Calculated properties

Calculations on ScAlO$_{3}$ [R3c] (at p = 6 GPa) with B3LYP yield a theoretical band gap of 6.91 eV.
With revTPSS, we obtain for LiBO$_{2}$ [P2$_{1}$/c] ([001] axis strained uniaxially by -1.5%) a hole effective mass (harmonic mean over directions) of 1.921 mₑ, an E(ε) − E(0) of 1.311 meV atom⁻¹ and a uniaxial stress (+ tensile, − compressive) of -0.649 GPa.
Experimentally, unstrained Al2O3 (α (corundum), R-3c) has a band gap of 9.0 eV (approximate value). With RPBE, we obtain for Al2O3 [R-3] (+4.5% shear strain between [1-100] and [0001]) a theoretical band gap of 5.47 eV.
Calculations on SnGeTe2 [R-3m] (+1.2% biaxial strain in the (0001) plane) with MACE-MPA-0 (machine-learned potential) yield a mean atomic volume of 30.1 Å3/atom.